Simulation summary

compound & space group & system & theory & remark & volume [Å³ per atom] \\
\hline
H$_2$S$_3$SeY$_2$ & Pm, no. 6 & -1.5% uniaxial deformation along [010] & r2SCAN+D3(BJ) & - & 21.7 \\
HgPd$_5$ & Cmmm, no. 65 & - & r2SCAN+SOC & - & 15.7 \\
Ge$_2$TaTi$_3$ & P$\bar{3}$m1, no. 164 & - & WC & - & 15.5 \\
PbS$_5$Sn$_4$ & R$\bar{3}$m, no. 166 & - & HSE06 & - & 24.9 \\
Cs2AuAs & Cmcm & - & PET-OMAD-S+D3(BJ) (machine-learned potential) & doubtful: it relaxed to a cell whose proportions differ from the given one's by over 8% & 31.9 \\
CHf$_3$P$_2$ & Immm, no. 71 & - & OFR2 & - & 15.9 \\
AuCoCu & P3m1, no. 156 & +1% biaxial strain parallel to (11$\bar{2}$0) & EAM (force field) & - & 13.7 \\
Au10SnGe & P-1 & - & HSE12 & - & 18.0 \\
BaCaZn2In2 & P-3m1 & - & BEEF-vdW & - & 28.7 \\
GeNi$_2$Pd$_2$Si & P4mm, no. 99 & - & PET-OMat-S (machine-learned potential) & - & 13.3 \\
LaNaOSe & P4/nmm & - & LDA & - & 20.0 \\
Al$_4$CuIr$_2$Mo & P4mm, no. 99 & - & PBEsol & - & 13.6 \\